Calculated properties

MgMnO6SiZn in #64 | r²SCAN+U | unsigned quadrupole coupling constant (QCC) of Zn: 10.4 MHz | highest nuclear quadrupole resonance frequency of zinc: 3.09 MHz | V_zz at the Mn nucleus: -4.55 ×10²¹ V/m² | quadrupole asymmetry parameter for manganese: 0.14 | unsigned quadrupole coupling constant (QCC) of Mn: 36.3 MHz | highest nuclear quadrupole resonance frequency of manganese: 10.8 MHz
Fe9NbTa2 in #166 | r2SCAN | unsigned quadrupole coupling constant (QCC) of Nb: 57.4 MHz | highest nuclear quadrupole resonance frequency of niobium: 9.57 MHz
NbPd9V2 in #123 | r2SCAN | unsigned quadrupole coupling constant (QCC) of V: 2.65 MHz | highest nuclear quadrupole resonance frequency of vanadium: 0.568 MHz
BiGaIn2 in #11 | r²SCAN+rVV10 | unsigned quadrupole coupling constant (QCC) of Ga: 5.49 MHz | highest nuclear quadrupole resonance frequency of gallium: 2.75 MHz | V_zz at the Bi nucleus: 22.6 ×10²¹ V/m² | quadrupole asymmetry parameter for bismuth: 0.14 | unsigned quadrupole coupling constant (QCC) of Bi: 231 MHz | highest nuclear quadrupole resonance frequency of bismuth: 38.4 MHz